DFT results

| Compound | Space group | System | Method | Remark | Theoretical band-gap energy [eV] | measured |
|---|---|---|---|---|---|---|
| Fe2OS | P-6m2 | at 10 GPa | DFT (PBEsol) | - | 0.00 | - |
| NbCl2Br2 | Cm | - | PBE0@PBE | - | 2.47 | - |
| gallium antimonide | - | on the lattice of AlSb | HSE06 hybrid DFT | - | 0.21 | unstrained GaSb (sphalerite, F-43m): band gap = 0.72 eV (at Γ) |
| zinc(II) selenide | - | free-standing 2D crystal | DFT (PBE) | - | 0.18 | - |
| MgZnH3F | Amm2 | - | HSE06+D3(BJ) | - | 2.81 | - |
| Hf2ZrTiS2Se6 | Cm | -1.5% biaxial strain in the (100) plane | rev-vdW-DF2 | - | 0.00 | - |
| Ge7Se6Te | C2/m | at 1.5 GPa | PBEsol+SOC | doubtful: so small a gap may close between the k-points | 0.05 | - |
| MoSTe | P63mc | - | HSEsol | - | 0.75 | - |
| Al4PSbAs2 | I-4 | - | GW (G₀W₀@PBE) | - | 1.68 | - |
| Mg2ZrO4 | Imma | +1% uniaxial strain along [010] | DFT (PBE) | - | 3.92 | - |
| GeSiC2 | P-4m2 | -1.5% biaxial strain in the (001) plane | GW (G₀W₀@LDA) | - | 2.24 | - |
| ScInN2 | R-3m | at 2 GPa | HSEsol | - | 3.06 | - |